Compound	Case	Theory	Remark	Result
amorphous Si$_{3}$N$_{4}$ film surface with NH$_{2}$ and NH site densities of 4.3 and 4.3 nm⁻², respectively	reaction ZrCl4 → ZrCl3* + Cl*, lateral cell area: 1.16 nm²	r2SCAN+rVV10	one patch of a glass that a learned potential made; the slab has a lower form	d$_{TS}$(Cl–Si) of the bond formed in the reaction 2.42 Å; d$_{TS}$(N–Si) of the bond cleaved in the reaction 2.73 Å; minimum possible magnitude of the transition state's imaginary frequency 147 cm-1
α-cristobalite SiO2(101) with 4.9 F per nm²	ligand transfer F* + BCl3 → Cl* + BFCl2, which hands Cl to a top Si atom (originally bonded to 3 O and 1 F), 1.63 nm² cell	r2SCAN+rVV10	-	Cl-Si separation at the saddle point (bond formed in the reaction) 2.30 Å; B-F separation at the saddle point (bond formed in the reaction) 1.51 Å; r(B-Cl) at the TS, bond broken 1.98 Å; r(F-Si) at the TS, bond broken 1.89 Å; lower bound for the TS imaginary mode (magnitude) 99 cm-1
clean Si(001)-(2×1) apart from the reaction site	reaction BCl* → B* + Cl* (decomposition of an adsorbed fragment; the group's Cl moves to a surface Si atom that is two bonds from its site) bridging the two atoms of one dimer (Si and Si), 2.36 nm² slab cell	r2SCAN+rVV10	-	d(Cl–Si) at the TS (bond formed) 2.22 Å; d(B–Cl) at the TS (bond cleaved) 2.47 Å; lower bound on the imaginary mode frequency at the first-order saddle point 189 cm-1